Computed values

According to r2SCAN+D3(BJ), monoclinic SiCl₄ (C2/c) has an E_onset (α = 10 μm⁻¹) of 6.891 eV, a R at 589 nm of 6.892 %, a real refractive index (589 nm) of 1.712, an optical extinction coefficient at a wavelength of 589 nm of 0.000, a real refractive index (193 nm) of 2.082 and an optical extinction coefficient at a wavelength of 193 nm of 0.000.